| Compound | System | Functional | Remark | Result |
|---|---|---|---|---|
| pristine InP(110) | reaction AsH2C(CH3)3(g) → AsHC(CH3)3* + H* (dissociative adsorption; AsHC(CH3)3 goes to the In atom and H to the P atom) at two bonded surface atoms (bare In and bare P), slab area 1.47 nm² per cell | r2SCAN+rVV10 | charges from the smooth valence density | Bader charge of the reacting P atom at the transition state -0.76 e; Bader charge of the reacting In atom at the transition state 0.85 e; Bader charge of the reacting As atom at the transition state 0.28 e; Bader charge of the reacting H atom at the transition state 0.00 e |
| clean (110) surface of GaP | reaction Mg(C5H5)2(g) → MgC5H5* + C5H5* (dissociative adsorption; MgC5H5 goes to the P atom and C5H5 to the Ga atom) at two bonded surface atoms (bare Ga and bare P), periodic surface cell, 1.25 nm² | r2SCAN+rVV10 | the saddle covers only part of the step | Bader charge of the reacting P atom at the transition state -1.01 e; Bader charge of the reacting Ga atom at the transition state 0.89 e; Bader charge of the reacting Mg atom at the transition state 1.69 e |